DFT results

With DSH, we obtain for trigonal Li2TeCl6 (P-31m, #162) (uniaxial strain ∥ [1-100]: +3%) a theoretical band gap E_g of 4.5 eV.
Calculations on hexagonal TaLiO2 (P6_3/mmc, #194) with r2SCAN0 yield a theoretical band gap E_g of 3.6 eV.
With HSE06, we obtain for InAl2N2Sb (P3m1) a theoretical band gap E_g of 0.0 eV.
Calculations on tetragonal Ga5H9 (I4mm, #107) (at 2 GPa) with GW (G0W0@PBEsol) yield a theoretical band gap E_g of 3.3 eV.
Calculations on monoclinic IrTiSr2O6 (C2/m, #12) with HSE06 yield a theoretical band gap E_g of 0.0 eV.
With LDA, we obtain for SrMg2Au2Pb2 (R-3m) a theoretical band gap E_g of 0.0 eV.
Calculations on hexagonal NbW3Se8 (P-6m2, #187) with r2SCAN+D3(BJ) yield a theoretical band gap E_g of 0.0 eV.
With HSE06, we obtain for orthorhombic ZrTi3C3 (Cmcm, #63) a theoretical band gap E_g of 0.0 eV.
Calculations on rhombohedral TlLaTe2 (R-3m, #166) with HSE06@PBE yield a theoretical band gap E_g of 1.4 eV.
With MGGAC, we obtain for tetragonal AIS a theoretical band gap E_g of 1.3 eV. Measurements on it find a band gap of 1.87 eV (tetragonal chalcopyrite).
Calculations on orthorhombic CdCu2SiS4 (Pmn2_1, #31) (+1.5% isotropic strain within the (010) plane) with HSE06 yield a theoretical band gap E_g of 2.3 eV. Measurements on unstrained CdCu2SiS4 (wurtz-stannite, Pmn21) find a band gap of 2.45 eV (300 K, indirect).
Calculations on chalcopyrite copper gallium telluride with PBEsol yield a theoretical band gap E_g of 0.3 eV. Experimentally, it has a band gap of 1.24 eV (chalcopyrite, direct).